First-principles data

Compound  Symmetry  Functional  Co–V nearest-neighbor distance [angstrom]  Co–Ga nearest-neighbor distance [angstrom]
Co2VGa  P4/mmm  DFT-r2SCAN  2.45  2.52